First-principles data

OFR2 gives the neutral V$_{\mathrm{In}}$ defect in In$_2$BiTe (R-3m) (28 atoms/cell) (remark: doubtful) a density of states N(E) averaged over approximately E$_F$ ± 0.4 eV of 0.487 states/eV per atom.